ωB97M-V//r²SCAN+rVV10 predicts that the etch step HCl(g) → Cl (on 1 Ti) + H (on 1 O), with the surface's Ti-O parted (HCl splitting its H-Cl bond, starting over Ti and O) on bare anatase TiO2(001) (1.28 nm² cell) (remark: not checked against measurements; other bonds change too; the surface is metastable, as it has a lower form) has a reaction energy of the same dissociation from separated reactants to the lowest-energy product found (bonding may differ from the equation) of -2.22 eV.

rev-vdW-DF2//r²SCAN+rVV10 predicts that the etch step *InCl + Cl2(g) → *InCl-Cl + Cl (on 1 As), where Cl is shared with In (Cl2 splitting its Cl-Cl bond; once the site has reacted with 1 Cl2) on bare InAs(110) (1.57 nm² cell) (remark: not checked against measurements; other bonds change too) has a reaction energy of the same dissociation from separated reactants to the lowest-energy product found (bonding may differ from the equation) of -2.54 eV.